Calculated properties

When the (001) orthorhombic WGe2 surface in Pnma (12.8 Å thick film) is calculated with PET-OMat-S (machine-learned potential), the surface energy is 2.03 J/m^2. When the (110) tetragonal RuY2Ca surface in P4/mmm (4.8 Å thick film) is calculated with HISS (remark: doubtful: it includes the strain energy of another functional's geometry), the surface energy is 0.98 J/m^2. We ran DFT-PBEsol on the (100) orthorhombic SnMgSr surface in Pnma (12.1 Å thick film) and found that its surface energy is 0.99 J/m^2. When the (100) alpha-AuTi surface (5.0 Å thick film) is calculated with HISS (remark: doubtful: it includes the strain energy of another functional's geometry), the surface energy is 2.13 J/m^2. When the (001) monoclinic In2SrI4 surface in C2/m (16.4 Å thick film) is calculated with r2SCAN+D4, the surface energy is 0.09 J/m^2. We ran DFT-HSE06 on the (100) surface of KInTe2 in I4/mcm (8.6 Å film) and found that its surface energy is 0.14 J/m^2. When the (010) monoclinic Bi3SeS3 surface in P21/m (7.7 Å thick film) is calculated with rev-vdW-DF2 (remark: doubtful: it includes the strain energy of another functional's geometry), the surface energy is 0.36 J/m^2. We ran DFT-HSE06 on the (11-20) surface of La2Pt3NiIn2 in P3m1 (6.9 Å film) (remark: doubtful: it includes the strain energy of another functional's geometry) and found that its surface energy is 1.14 J/m^2. We ran MEAM (force field) on the (100) orthorhombic PdV surface in Pnma (4.6 Å thick film) and found that its surface energy is 2.19 J/m^2. When the (001) orthorhombic PtY3 surface in Pnma (6.4 Å thick film) is calculated with r2SCAN+rVV10, the surface energy is 1.33 J/m^2. We ran DFT-r2SCAN on the (110) tetragonal FeSc2Mg surface in P4/mmm (4.4 Å thick film) (remark: doubtful: the cells may be in different spin or electronic states, so their differences needn't come from the stated change) and found that its surface energy is 1.19 J/m^2. We ran DFT-r2SCAN on the (100) orthorhombic Sb2Te3 surface in Fdd2 (9.9 Å thick film) (remark: doubtful: it includes the strain energy of another functional's geometry) and found that its surface energy is 0.26 J/m^2. When the (100) surface of Ni2HfGe2 in I4/mmm (7.6 Å film) is calculated with DFT-r2SCAN, the surface energy is 1.97 J/m^2. When the (11-20) trigonal MgKSbCl6 surface in P312 (6.7 Å thick film) is calculated with SCAN+rVV10 (remark: doubtful: it includes the strain energy of another functional's geometry), the surface energy is 0.20 J/m^2. We ran HSE12 on the (10-11) rhombohedral V6Ta7 surface in R-3m (4.3 Å thick film) (remark: doubtful: it includes the strain energy of another functional's geometry) and found that its surface energy is 3.13 J/m^2. When the (110) tetragonal MnMoSc2 surface in P4mm (8.5 Å thick film) is calculated with DFT-PBEsol, the surface energy is 1.60 J/m^2.